ωB97M-V//ωB97X-D3(BJ) predicts that vapor-phase GeH2 insertion into a bond of WO2Cl2 producing WO2(GeH2Cl)Cl has an Eckart tunnelling correction κ for the highest-energy TS at 100 °C of 1, an Eckart tunnelling correction κ for the highest-energy TS at 200 °C of 1, an Eckart tunnelling correction κ for the highest-energy TS at 300 °C of 1 and an Eckart tunnelling correction κ for the highest-energy TS at 400 °C of 1.
DD-r2SCAN predicts that Al_Ga–Mg_Ga in β-Ga2O3 (lowest formation energy configuration for each q) (remark: not checked against measurements) has a trap level Et − Ev (−/0) of 1.60 eV, a pressure coefficient of the (0/-1) transition level relative to the valence band maximum of -6 meV/GPa and a ∂(E_CBM − ε(0/-1))/∂P of 51 meV/GPa.